{"formula": "chalcopyrite ZnGeAs2", "sg": "#122", "case": "valence-band holes", "xc": "r2SCAN + SOC", "remark": "The undoped crystal's own electrons and holes change the coefficient by 10 μV/K or more up to 10¹⁹ per cm³ at 900 K, and the second set's often at heavier doping and lower temperature too. Those values hang on the gap, and on giving electrons and holes the same relaxation time. r2SCAN usually makes a gap too narrow. HSE06 gives these bands a gap of 0.96 eV", "largest ratio of power factor to scattering time at room temperature with a thermopower of at least 100 μV/K in magnitude [×10¹⁰ W/(m K² s)]": 6.3, "largest ratio of power factor to scattering time at 600 K with a thermopower of at least 100 μV/K in magnitude [×10¹⁰ W/(m K² s)]": 29}
{"formula": "hexagonal LiCdBO3", "case": "electrons in the conduction band", "xc": "HSE06 + SOC", "maximum PF/τ at room temperature [×10¹⁰ W/(m K² s)]": 3.0, "maximum PF/τ at 600 K [×10¹⁰ W/(m K² s)]": 8.2, "maximum PF/τ at 900 K [×10¹⁰ W/(m K² s)]": 15}